Simulation summary

According to r²SCAN + Landauer transport, interstitial B at the Σ7 (321)[-111] symmetric tilt grain boundary in CsCl-type NiAl (solute coverage 1.09 atoms/nm²) (remark: this method missed its lab check on pure metals' clean boundaries; may not be converged) has a specific resistance added to the clean boundary's of 0.053 fΩ m², a specific resistance of 0.793 fΩ m², a mean electron reflection probability of 45.3 % and a Landauer conductance per area of 0.5712 ×10¹⁵ S/m². At the transition-state theory on HSE06-D3(BJ)//r²SCAN+rVV10 level, the reaction [C5H7O2]* + Ru(cymene)(chd) → [C5H7O2]Ru(cymene)* + chd (Ru(cymene)(chd) = (1,3-cyclohexadiene)(p-cymene)ruthenium) at a full inhibitor layer of acetylacetone (enol) (bound by Hacac + NH2* → C5H7O2* + NH3; 3.4 per nm²) on amorphous Si₃N₄, surface groups: 4.3 NH₂/nm² + 4.3 NH/nm² (1.16 nm² surface unit cell, gas-phase pressure of 10 Pa) (remark: not checked against measurements; its edge-sharing tetrahedra may be unusually reactive; no saddle was found; one patch of a glass that a learned potential made; the products lie above the transition state; the slab has a lower form; with estimated vibrations) shows a log10 of the reaction probability per collision (250 °C) of -26.6. According to r²SCAN+rVV10//rev-vdW-DF2, the reaction CHCCHCC* → CHCC* + CHC* on Al/Co-terminated CoAl(110) (remark: not checked against measurements; the slab's lower magnetic state isn't used) has a reaction energy (each species adsorbed separately) of 0.85 eV. At the r²SCAN + SOC level, bcc W (remark: not checked against measurements) shows a squared Drude plasma energy of 46.3 eV². At the DFT-LDA level, tetragonal (P42/nmc) ZrO2 with N on 3.12% of the anion sites and compensating vacancies on 1.56% of the O sites (clamped to the polar phase's (001) plane at 0% biaxial strain, in its own lowest orientation, Zr32O61N2 cell) (remark: not checked against measurements) shows a mean optical permittivity of 5.66. According to rev-vdW-DF2//r²SCAN+rVV10, a neutral Si atom on Ga's site in bare GaAs(111)A-(2×2) (surface cell area 1.66 nm²) (remark: r2SCAN+rVV10 missed its lab check) has a segregation energy from the fifth atomic layer to the top atomic layer (negative if favourable) of -0.17 eV and a segregation energy from the fifth atomic layer to the third atomic layer (negative if favourable) of -0.17 eV. At the DFT (PBEsol) level, P_Al at the Σ5 (310)[001] STGB in L1₂ Al₃Sc (area per solute atom of 1.06 nm²) (remark: not checked against measurements) shows a Rice-Wang change in the work of separation per solute atom (negative if embrittling) (solute left where the cleavage finds it) of 0.14 eV. According to r²SCAN + T-matrix and Boltzmann transport, Ta on Hf's site in monoclinic HfO2 in P21/c (charge +1, no free-carrier scattering, 1e20 defects/cm³, averaged over directions) (remark: this method missed its lab check on dopants that give free carriers; the defect's scattering is probably a little low; the change in the bonds probably reaches beyond the atoms calculated; the host's anharmonic force constants fit less well than usual) has a lattice thermal conductivity at 300 K (with only the defect's force-constant change) of 12.8 W/(m K). At the harmonic transition-state theory on optB88-vdW//rev-vdW-DF2 level, breakdown of Co(CH₂CCH₂)(CO)₂ already adsorbed on cobalt (0001) into Co(CO)₂* and CH₂CCH₂* (remark: the same calculation in rev-vdW-DF2 missed its lab check on barriers) shows a log10 of the forward rate constant in s⁻¹ (200 °C) of 9.2, a log10 of the forward rate constant in s⁻¹ (300 °C) of 9.9 and a log10 of the forward rate constant in s⁻¹ (400 °C) of 10.4. At the HSE06 on r²SCAN geometries level, an In atom (bonded to 6 O; 3.21 Å from the defect) at an O vacancy holding two H (charge +2; as one H on metal and a hydroxyl; the missing O was bonded to 4 In; nearest metals In at 2.1 Å, In at 2.2 Å, In at 2.3 Å, In at 2.7 Å and In at 3.6 Å) in a-In–Ga–Zn–O with cation ratio In:Ga:Zn = 4:1:1 (remark: such values missed their lab check, which had only other elements; a learned potential made the glass; includes a lasting rearrangement of the glass; the sign means little, as η is near 1) shows a quadrupole coupling C_Q of ¹¹⁵In of 170 MHz. At the rev-vdW-DF2 level, N(CH₃)₂ adsorbed on Si-terminated tetragonal WSi₂(112) (1.24 nm² surface supercell) (remark: the surface itself rearranges) shows a work function (5.6 per nm²) of 3.41 eV, a mean Bader charge per adsorbate (5.6 per nm²) of -0.75 e, a work function (6.4 per nm²) of 3.28 eV and a mean Bader charge per adsorbate (6.4 per nm²) of -0.76 e. At the HSE06-D3(BJ)//r²SCAN+rVV10 level, the ligand transfer F* + Hacac → acac* + HF, which hands acac to a top La atom (originally bonded to 9 F) on LaF3(0001) (1.33 nm² cell) (remark: not checked against measurements; other bonds change too) shows a reaction energy (from the separated reactants to the adsorbed products, before desorption) of -0.55 eV. At the r²SCAN+rVV10 level, the etch step (*Si)2(*SiH)SiH + MeOH(g) → (*Si)2(*SiH)Si(OCH3) + H2(g) (MeOH replacing H) on silicon (100)-(2×1) with a single hydrogen on each dimer atom (surface unit cell of 1.18 nm²) (remark: this method missed its lab check on barriers) shows an activation barrier (from the adsorbed state) of 1.45 eV, a transition-state energy (relative to the separated reactants) of 1.16 eV, a reverse barrier (from the adsorbed products) of 1.97 eV and an overall barrier (largest rise from any state to a later one, desorption included) of 1.45 eV. At the ωB97M-V//ωB97X-D3(BJ) level, the gas-phase dissociation Sc(MeCp)2⁺ → Sc(MeCp) + MeCp⁺ (remark: not checked against measurements; a ground state's spin is unsure) shows a dissociation energy at 0 K of 7.50 eV. At the DFT-LDA level, wurtzite Al0.75Sc0.25N with La on 16.7% of the cation sites ((0001) film at -1% biaxial strain, one quasi-random Al28Sc12La8N48 cell, single domain) (remark: not checked against measurements) shows a piezoelectric constant e33 of 1.97 C/m², a piezoelectric constant e31 of -0.84 C/m², a piezoelectric constant e15 of -0.71 C/m² and a piezoelectric constant e31,f of a clamped film of -1.94 C/m². At the binary-encounter-Bethe (BEB) theory on Hartree-Fock orbitals with an ωB97M-V threshold level, gaseous BH2(NCO) (name: (isocyanato)borane) (remark: not checked against measurements) shows a total electron-impact ionization cross section at 100 eV of 6.38 Å², a total electron-impact ionization cross section at 200 eV of 5.32 Å², a total electron-impact ionization cross section at 500 eV of 3.24 Å² and a total electron-impact ionization cross section at 1000 eV of 2.00 Å². At the transition-state theory on r²SCAN+rVV10 level, tricarbonyl(trimethylenemethane)ruthenium adsorbed on a full inhibitor layer of butanethiol (bound by BuSH + OH* → C4H9S* + H2O; 3.0 per nm²) on m-ZrO₂(1̄11) hydroxylated with 4.5 bridging OH nm⁻² (1.33 nm² surface unit cell, gas-phase pressure of 10 Pa) (remark: not checked against measurements; with estimated vibrations) shows a log10 of the equilibrium fractional coverage by the intact molecule, ignoring reactions (250 °C) of -6.5. According to RPBE//rev-vdW-DF2, the reaction H2O* → OH* + H* on Ru(10-15) (remark: not checked against measurements) has a reaction energy (each species adsorbed separately) of -0.77 eV. According to r²SCAN+rVV10 with PBEsol's Born charges and ε∞, perovskite-type SrTiO₃ in which barium replaces 3 of the strontium atoms in 4 formula units (lowest arrangement found, (110) film at 0% biaxial strain, space group Pm, pseudocubic axes a ≤ b, single domain at 0 K and fixed strain) (remark: this method missed its lab check; for one orientation of the dopants; the cell is polar, so this may be a frozen ferroelectric's response; omits the quantum motion that keeps real SrTiO3 non-polar) has a lowest principal static permittivity of 38.5, a middle principal static permittivity of 80.8 and a highest principal static permittivity of 81.7. According to r²SCAN ΔSCF, low-density non-crystalline InGaZnO₄ (mass density 5.53 g/cm³) (no defects, quench #5) (remark: such values missed their lab check; a learned potential made the glass) has a change in the mean binding-energy difference O 1s less In 3d (relative to crystalline In2O3) of 0.26 eV, a change in the mean binding-energy difference O 1s less Ga 2p (relative to crystalline β-Ga2O3) of -0.21 eV and a change in the mean binding-energy difference O 1s less Zn 2p (relative to crystalline ZnO) of -0.26 eV. According to PBEsol ΔSCF on r²SCAN geometries, substitutional tin on the silicon site in low quartz (SiO₂) (charge 0, atom: O with 1 Si at 1.61 Å and 1 Sn at 1.91 Å, 1.9 Å from the defect) (remark: such values missed their lab check) has a core-level O 1s binding-energy shift (relative to the perfect crystal) of -0.52 eV. At the LC-ωPBE-D3(BJ)/SMD//B3LYP-D4 with no outer waters level, the aqueous conversion of [WO2(C4H3O6)(OH)(H2O)]²⁻ (distorted octahedral, singlet, ligand bound by 1 alcohol O and 1 carboxyl O, protonated at alcohol O) to [WO2(C4H3O6)(OH)]²⁻ (octahedral, singlet, ligand bound by 1 alcohol O and 2 carboxyl O, protonated at alcohol O) (balanced by liquid water; ligand, in any protonation state: L-tartrate) (remark: not checked against measurements) shows a standard Gibbs energy change at 25 °C of -17.9 kJ/mol. According to PBE0-D3(BJ)/SMD//B3LYP-D4 with 12 explicit outer waters, the formation of neutral [Rh(OH)₃(H₂O)₃] and H⁺ from the [Rh(OH)₂(H₂O)₄]⁺ cation in water (remark: the same calculation in ωB97M-V/SMD missed its lab check; the method's mean absolute error on like measurements is 2.2 log units) has a pKa at 25 °C of 4.1. At the optB88-vdW//r²SCAN+rVV10 level, the reaction [C6H6N]* + HfCpCl3 → Cl* + [C6H6N]Hf(C5H5)Cl2 (HfCpCl3 = trichloro(cyclopentadienyl)hafnium) at a full inhibitor layer of aniline (bound by aniline → C6H6N* + ½ H2; 5.4 per nm²) on bare Cu(111) (1.48 nm² cell) (remark: not checked against measurements; a surface atom is drawn up, over an unknown barrier; the separated products may be too high) shows a reaction energy (from the separated reactants to the separated products) of 1.43 eV. At the DFT (PBEsol) level, t-phase ZrO₂ (space group P42/nmc) with 6.25 cation% Ge (Zr₃₀Ge₂O₆₄ SQS supercell, one configuration, matched to the polar phase's (111) plane at 0% biaxial strain, own lowest-energy orientation) (remark: the same calculation in r2SCAN+rVV10 missed its lab check) shows a mean static permittivity (at fixed strain) of 41.2, a static permittivity normal to the film (at fixed strain, with its fourfold axis at about 55° to the film's normal) of 41.6, a lowest principal static permittivity (at fixed strain) of 20.7, a middle principal static permittivity (at fixed strain) of 49.9 and a highest principal static permittivity (at fixed strain) of 53.2. At the PBE0-D3(BJ) level, gaseous WCl3 shows a dipole moment of 0.00 D, a HOMO energy of -6.62 eV, a computed HOMO-LUMO gap of 3.74 eV, a zero-point energy of 9.0 kJ/mol, a standard entropy at 298 K of 349 J/(mol K) and a harmonic wavenumber of the strongest infrared band of 420 cm-1. At the DLPNO-CCSD(T)/CBS//B3LYP-D4 plus ωB97M-V/SMD solvation level, the aqueous reaction HF + SiH4 → SiH3F + H2 (undissociated molecules at 1 mol/L in pure water, no explicit solvent) (remark: checked against only a few measurements; the continuum hydrates HF too weakly) shows a Gibbs energy of reaction at 25 °C of -87.3 kJ/mol. At the PBEsol (partly with r²SCAN force constants) + T-matrix and Boltzmann transport level, sodium in an interstitial position in cubic BAs in F4̄3m (defect charge +1, concentration 1e20 cm⁻³, carrier-phonon scattering not included) (remark: the same calculation in r2SCAN missed its lab check on dopants that give free carriers) shows a lattice thermal conductivity at 200 K of 248 W/(m K), a lattice thermal conductivity at 400 K of 138 W/(m K) and a lattice thermal conductivity at 600 K of 106 W/(m K). At the HSE06 on r²SCAN geometries level, an In atom (bonded to 6 O; 4.00 Å from the defect) at an O vacancy (charge +2; the missing O was bonded to 3 In and 1 Ga; nearest metals In at 2.3 Å, In at 2.3 Å, Ga at 2.5 Å, In at 2.6 Å and In at 3.4 Å) in a-In–Ga–Zn–O with cation ratio In:Ga:Zn = 5:1:3 (remark: such values missed their lab check, which had only other elements; a learned potential made the glass) shows a quadrupole coupling C_Q of ¹¹⁵In of -127 MHz. At the HSE06 on r²SCAN+rVV10 geometries level, polar orthorhombic (Pca21) ZrO2 with Ga on 3.12% of the cation sites and Nb on 3.12% of the cation sites (stress-free, one quasi-random Zr30GaNbO64 cell, lowest unconstrained path found for polarization reversal in 32 formula units) shows a computed band gap (at the transition state) of 4.90 eV. According to r²SCAN+rVV10, the reaction Mo(CO)6 → Mo(CO)5* + CO at a full inhibitor layer of isopropanol (bound by iPrOH + OH* → C3H7O* + H2O; 3.6 per nm²), less one molecule per cell, on amorphous Al2O3 with 7.2 OH per nm² (1.11 nm² cell) (remark: one patch of a glass that a learned potential made; the slab has a lower form) has a reacting Mo-O distance at the transition state of 2.85 Å and a reacting Mo-C distance at the transition state of 2.98 Å. According to transition-state theory on rev-vdW-DF2//r²SCAN+rVV10, the reaction RuCp2 → C10H9Ru* + H* (by C-H scission, on the surface's metal atoms; RuCp2 = bis(cyclopentadienyl)ruthenium) on bare TiN(100) slab (1.16 nm² surface unit cell, gas-phase pressure of 10 Pa) (remark: this method missed its lab check on sticking probabilities; a structure isn't fully relaxed) has a log10 of the reverse rate constant in s⁻¹ (250 °C) of 12.3.